Simulation summary

Compound; System; Method; Remark; Result
V_O in amorphous In-Ga-Zn-O (In:Ga:Zn = 5:1:6 at. ratio); 162-atom model no. 3; HSE06 + transition-state theory with r²SCAN prefactors; "a learned potential made the glass; not checked against measurements; corrected for the glass's own relaxation"; log10 of the pre-exponential factor of the diffusion coefficient in cm²/s, q = +2, from 100 to 400 °C -2.3
oxygen vacancy in amorphous In–Zn–O (In:Zn = 5:1); 174-atom model no. 6; HISS + transition-state theory with r²SCAN prefactors; "a learned potential made the glass; not checked against measurements"; log10 of the pre-exponential factor of the diffusion coefficient in cm²/s, q = +2, from 100 to 400 °C -0.7
missing oxygen atom in an amorphous InGaZnO4 network quenched at 270 K/ps; 168-atom model no. 4; HISS + transition-state theory with r²SCAN prefactors; "a learned potential made the glass; not checked against measurements; corrected for the glass's own relaxation"; log10 of the pre-exponential factor of the diffusion coefficient in cm²/s, q = +2, from 100 to 400 °C -0.6
oxygen vacancy in amorphous In–Zn–O (In:Zn = 1:5); 150-atom model no. 5; HSE06 (relaxed in HSE06) + transition-state theory with r²SCAN prefactors; "a learned potential made the glass; not checked against measurements"; log10 of the pre-exponential factor of the diffusion coefficient in cm²/s, q = +2, from 100 to 400 °C -0.3
interstitial H in non-crystalline In-Ga oxide of metal ratio In:Ga = 2:1; 180-atom model no. 6; HSE06 (relaxed in HSE06) + transition-state theory with r²SCAN prefactors; "a learned potential made the glass; the activation energy is too high, to judge by measurements"; log10 of the pre-exponential factor of the diffusion coefficient in cm²/s, q = +1, from 100 to 400 °C -0.7
interstitial H in non-crystalline Ga-Zn oxide of metal ratio Ga:Zn = 1:1; 162-atom model no. 8; HSE06 (relaxed in HSE06) + transition-state theory with r²SCAN prefactors; "a learned potential made the glass; the activation energy is too high, to judge by measurements"; log10 of the pre-exponential factor of the diffusion coefficient in cm²/s, q = +1, from 100 to 400 °C -2.1
V_O in amorphous In-Ga-Zn-O (In:Ga:Zn = 1:2:1 at. ratio); 171-atom model no. 6; HISS + transition-state theory with r²SCAN prefactors; "a learned potential made the glass; not checked against measurements"; log10 of the pre-exponential factor of the diffusion coefficient in cm²/s, q = +2, from 100 to 400 °C -0.5